DFT results

[RPBE//rev-vdW-DF2] elementary step CHC* → CH* + C* on NiAl(100) with Al termination (remark: not checked against measurements): reaction energy with each species adsorbed separately = -0.83 eV
[optB88-vdW//rev-vdW-DF2] the reaction NO* → N* + O* on Al-terminated Ni2Al3(10-11) (remark: not checked against measurements): reaction energy with each species adsorbed separately = -3.54 eV
[RPBE//rev-vdW-DF2] SiF2CH3* → SiFCH3* + F* on the Ni/Si-terminated NiSi(010) surface (lattice parameters b < a < c) (remark: not checked against measurements): reaction energy with each species adsorbed separately = -0.31 eV
[rev-vdW-DF2//r2SCAN+rVV10] amorphous SiO2 surface bearing 1.4 free OH groups per square nanometer, etch step (*O)2SiF2 + HF(g) + H2O(g) → (*O)SiF3 + *OH + H2O(g) (HF breaking the Si-O back bond, with H2O as the proton's relay; once the site has reacted with 1 HF), site: Si, initial bonds: F 1.58 Å, F 1.58 Å, O 1.59 Å, O 1.61 Å, bond broken: 1.61 Å, cell area: 1.45 nm² (remark: not checked against measurements; one patch of a glass that a learned potential made; one site of one small amorphous model; other bonds change too; the surface is metastable, as it has a lower form): relative energy of the separated products (separated reactants = 0) = -0.85 eV, desorption energy E_des of the volatile product = 0.55 eV
[r2SCAN+rVV10] amorphous CaMgSi2O6 network, reaction Ca-O + H2 → Ca-H + H-O of one molecule with one Ca-O bond, site: one bond selected for low TS energy, length: 2.31 Å, attacked Ca neighbours: 6 O, leaving O neighbours: 1 Si + 2 Ca, angles to the bond at O: 108°, 132° (remark: this method missed its lab check on reaction energies; a learned potential made the glass; other bonds change too; the search is unsure in glasses with a metal; the attacked bond doesn't fully break): Δ_rE relative to the infinitely separated molecule and glass, negative if exoergic = 0.83 eV
[RPBE//rev-vdW-DF2] the reaction AlHF2* → AlF2* + H* on Al/Ru-terminated RuAl(110) (remark: this method puts whole depositions too far uphill): reaction energy with each species adsorbed separately = 0.17 eV
[rev-vdW-DF2 on r2SCAN+rVV10 geometries] B/P co-doped amorphous silica (3 B and 2 P per 14 Si, Si28B6P4O75 supercell), reaction B-O + HBr → B-Br + H-O of one molecule with one B-O bond, mean from a sample of 3 typical bonds (remark: the same calculation in r2SCAN+rVV10 missed its lab check on reaction energies; the glass is a bond-switching model; at some sites the attacked bond doesn't fully break): Δ_rE relative to the infinitely separated molecule and glass, negative if exoergic = 0.78 eV
[r2SCAN+rVV10//rev-vdW-DF2] reaction HCOOH* → HCO* + OH* on Mo(110) precovered with 1.1 PhMe per nm², supercell area of 1.75 nm² (remark: not checked against measurements): reaction energy with each species adsorbed separately = -1.59 eV
[r2SCAN+rVV10//rev-vdW-DF2] the reaction N2H4* → 2 NH2* on Rh(211) precovered with 1.7 (MeCp) per nm², 1.78 nm² cell (remark: not checked against measurements; the layer has a lower arrangement that the search missed; the slab's lower magnetic state isn't used): reaction energy with each species adsorbed separately = -2.38 eV
[RPBE//rev-vdW-DF2] reaction Ti(CH3CH(CH2)O)* → Ti* + CH3CH(CH2)O* on Si/Ti-terminated C54-TiSi2(131) (axes a < b < c) (remark: this method puts whole depositions too far uphill): reaction energy with each species adsorbed separately = 0.67 eV
[RPBE//rev-vdW-DF2] the reaction MoI4* + SiI3* → MoI3* + SiI4* on Si-terminated hexagonal MoSi2(10-11) (remark: this method puts whole depositions too far uphill; the surface itself rearranges; an adsorbate has partly split): reaction energy with each species adsorbed separately = 0.29 eV
[r2SCAN+rVV10] amorphous InGaZnO4, reaction In-O + HCl → In-Cl + H-O of one molecule with one In-O bond, at one 2.12 Å bond picked for a low transition state, with the attacked In bonded to 6 O, and the leaving O to 1 Zn and 2 In at angles of 116° and 138° to the bond (remark: this method missed its lab check on reaction energies; a learned potential made the glass; other bonds change too; the search is unsure in glasses with a metal; the molecule falls apart with no barrier): Δ_rE relative to the infinitely separated molecule and glass, negative if exoergic = -0.42 eV